r2SCAN gives PdCuCsF6 (Imma) an enthalpy of formation of -2.0 eV atom⁻¹.
r2SCAN+U gives CrBeCl4 (P42/mcm) an enthalpy of formation of -1.4 eV atom⁻¹.
r2SCAN+U gives Co2CdBaO5 (P4mm) an enthalpy of formation of -1.5 eV atom⁻¹.
r2SCAN+rVV10 predicts that Mn2Li5SbP2 (I4/mmm) has an enthalpy of formation of -0.7 eV atom⁻¹.